| compound | symmetry | functional | conduction-band effective mass [m_e] |
|---|---|---|---|
| NaBaAsO4 | P3m1 | r²SCAN | 0.46 |
| NdMnO4 | I41/amd | r2SCAN+U | 7.00 |
| C22H14Br2N2 | Pnc2 | r2SCAN+rVV10 | 13.00 |
| Ag3ClF2 | Pmmn | r²SCAN | 0.37 |